formula  symmetry  theory  remark  result
ordered Ba0.5Ca0.5Al2O4  Pm  WC  doubtful  me* 1.32 m_0
Ba2BiNbO6  C2/m  HSE06  -  smallest interatomic separation 1.989 Å